Computed values

OH-terminated amorphous Al2O3 (7.2 OH nm⁻²), reaction [C2H3O2]* + AlMe2(OiPr) → Me* + [C2H3O2]AlMe(OiPr)* (AlMe2(OiPr) = isopropoxodimethylaluminium) at a full inhibitor layer of acetic acid (bound by AcOH + OH* → C2H3O2* + H2O; 5.4 per nm²), 1.11 nm² cell by r2SCAN+rVV10 (remark: one patch of a glass that a learned potential made; the reference layer relaxed to a lower form; the slab has a lower form) → shorter of the two reacting Al-O distances at the TS 2.06 angstrom, larger reactive Al-O separation at the transition state 3.44 angstrom, shorter of the two reacting C-Al distances at the TS 2.22 angstrom, larger reactive C-Al separation at the transition state 2.23 angstrom